According to optB88-vdW//rev-vdW-DF2, Si₃H₈* → SiH₃SiH₂SiH₂* + H* on δ-Ni₂Si(100) (b < a < c), Ni-terminated, 5.7 Cl nm⁻² precoverage (in-plane cell area 1.05 nm²) (remark: not checked against measurements; an adsorbed state may be short-lived; it may split as it lands; an adsorbate has partly split) has a reaction energy (each species adsorbed separately) of -0.46 eV.